Simulation summary

Q: What does PBEsol+D4 give for nitrogen-site phosphorus (P_N) in ULi2N2 (P-3m1, #164) (1-in-18 replacement) (remark: doubtful: it includes the strain energy of another functional's geometry)?
A: The energy of substitution is 2.03 eV.

Q: What does HSE06 give for P substituting for N (site 3 of 3) in WMo4N5 (P-6m2) (1 in 20)?
A: The energy of substitution is 0.81 eV.

Q: What does r²SCAN give for cesium-site rubidium (Rb_Cs) in CoK2CsO2 (I4/mmm, #139) (1-in-5 replacement)?
A: The energy of substitution is 0.09 eV.

Q: What does PET-OMat-S (machine-learned potential) give for Zr substituting for Ti (14-fold site) in Ti4GeN2 (Cmcm) (1 in 24)?
A: The energy of substitution is 0.36 eV.

Task: estimate the r2SCAN+rVV10 result for palladium-site cobalt (Co_Pd) in PdNbSi (Pnma, #62) (1-in-8 replacement).
Answer: energy of substitution 0.29 eV

Task: estimate the SevenNet-0 (machine-learned potential) result for aluminum-site silicon (Si_Al) in AlCuRhTi (F-43m, #216) (1-in-8 replacement).
Answer: energy of substitution 0.35 eV

Task: estimate the PBEsol result for P substituting for O in rock-salt ZnO (Fm-3m) (1 in 27).
Answer: energy of substitution 5.43 eV

Task: estimate the BEEF-vdW result for iron-site silver (Ag_Fe) in FeRb2Se2O6 (R-3m, #166) (1-in-4 replacement) (remark: doubtful: it includes the strain energy of another functional's geometry).
Answer: energy of substitution 0.25 eV

Q: What does MACE-MPA-0 (machine-learned potential) give for indium-site zinc (Zn_In) (site 3 of 3) in ordered In0.75Ga0.25As (P-4m2, #115) (1-in-12 replacement)?
A: The energy of substitution is 0.09 eV.

Task: estimate the r²SCAN result for cobalt-site aluminum (Al_Co) in WCoP2 (P6_3/mmc, #194) (1-in-8 replacement).
Answer: energy of substitution 1.37 eV

Q: What does r2SCAN+D3(BJ)-ATM+SOC give for Tl substituting for Al (4-fold site) in Sr2Ag4ZnAl3 (P-4m2) (1 in 12) (remark: doubtful: it includes the strain energy of another functional's geometry)?
A: The energy of substitution is 0.10 eV.

Q: What does r2SCAN-L give for cobalt-site nickel (Ni_Co) in Al4CoRu3 (P4/mmm, #123) (1-in-4 replacement) (remark: doubtful: it includes the strain energy of another functional's geometry)?
A: The energy of substitution is -0.29 eV.

Q: What does r²SCAN give for iron-site cadmium (Cd_Fe) in FeRbCs2F6 (Fm-3m, #225) (1-in-4 replacement) (remark: doubtful: it includes the strain energy of another functional's geometry)?
A: The energy of substitution is 3.83 eV.

Task: estimate the PBEsol+D3(BJ) result for As substituting for O (4-fold site) in bridgmanite (MgSiO3) (Pnma) (1 in 24) (remark: doubtful: it includes the strain energy of another functional's geometry).
Answer: energy of substitution 10.99 eV

Task: estimate the HSE06 result for copper-site silver (Ag_Cu) in AlCuPt2 (P4/mmm, #123) (1-in-8 replacement).
Answer: energy of substitution 0.95 eV

Q: What does SevenNet-l3i5 (machine-learned potential) give for hafnium-site indium (In_Hf) (site 1 of 3) in SnHf3O8 (P2, #3) (1-in-6 replacement)?
A: The energy of substitution is 7.40 eV.

Q: What does PET-OMAD-S (machine-learned potential) give for palladium-site copper (Cu_Pd) (site 1 of 7) in ZnPd14As (Amm2, #38) (1-in-28 replacement)?
A: The energy of substitution is -0.16 eV.

Task: estimate the LDA result for Cd substituting for Mg in Sr4Mg3 (Cmmm) (1 in 12) (remark: doubtful: it includes the strain energy of another functional's geometry).
Answer: energy of substitution -0.31 eV

Q: What does HSE06 give for carbon-site fluorine (F_C) in Al2Nb3C (P4_132, #213) (1-in-4 replacement)?
A: The energy of substitution is -0.09 eV.

Q: What does HSE06 give for Ir substituting for Rh (next to 8 Rh and 4 V) in VRh6Ga (P4/mmm) (1 in 24) (remark: doubtful: it includes the strain energy of another functional's geometry)?
A: The energy of substitution is -0.09 eV.

Task: estimate the LDA result for tellurium-site arsenic (As_Te) (site 2 of 2) in Ge7S3Se2Te2 (P1, #1) (1-in-4 replacement).
Answer: energy of substitution 0.21 eV

Task: estimate the GAM result for Ru substituting for Fe in FePt2Cu (Pmmm) (1 in 8) (remark: doubtful: it includes the strain energy of another functional's geometry).
Answer: energy of substitution 1.36 eV

Q: What does PET-OMat-S (machine-learned potential) give for copper-site platinum (Pt_Cu) in B2 CuPd (1-in-16 replacement)?
A: The energy of substitution is 0.46 eV.

Task: estimate the PET-OMat-S (machine-learned potential) result for tin-site arsenic (As_Sn) in L12 SnPd3 (1-in-8 replacement).
Answer: energy of substitution 1.32 eV